Task: estimate the DFT-r2SCAN result for TaNb3Co8 (space group P3m1) (no spin).
Answer: density of states within about 0.4 eV of the Fermi level 1.385 states/eV per atom